Calculations on MgYPt4 (No. 216) with PET-OMat-S (machine-learned potential) yield a polycrystalline shear modulus in the Voigt-Reuss-Hill approximation of 67.04 GPa, a VRH-averaged elastic modulus E of 176.3 GPa, a C11 of 230.3 GPa, a C12 of 122.7 GPa, a C44 of 77.66 GPa and a Poisson's ratio νH in the Hill approximation of 0.315. With SevenNet-l3i5 (machine-learned potential), we obtain for NaLaHf2O6 (No. 146) a polycrystalline shear modulus in the Voigt-Reuss-Hill approximation of 67.83 GPa, a VRH-averaged elastic modulus E of 175.5 GPa, a C11 of 272.8 GPa, a C12 of 115.9 GPa, a C13 of 88.34 GPa and a C33 of 181.9 GPa. With MACE-MPA-0 (machine-learned potential), we obtain for K2TiTeO6 (No. 225) a polycrystalline shear modulus in the Voigt-Reuss-Hill approximation of 101.3 GPa, a VRH-averaged elastic modulus E of 246.5 GPa, a C11 of 280.6 GPa, a C12 of 76.80 GPa, a C44 of 101.0 GPa and a Poisson's ratio νH in the Hill approximation of 0.216. With PET-OMAD-S (machine-learned potential), we obtain for SrMg2CuGa (No. 107) a polycrystalline shear modulus in the Voigt-Reuss-Hill approximation of 15.68 GPa, a VRH-averaged elastic modulus E of 41.72 GPa, a C11 of 51.21 GPa, a C12 of 33.28 GPa, a C13 of 36.55 GPa and a C33 of 54.82 GPa.